Computed values

orthorhombic magnesium cadmium oxide Mg<sub>3</sub>CdO<sub>4</sub> in Pmm2, no. 25 by GGA-PBEsol → bulk modulus 127 GPa
HgIn2TeSe3 in Cm by HSE12 → bulk modulus 32 GPa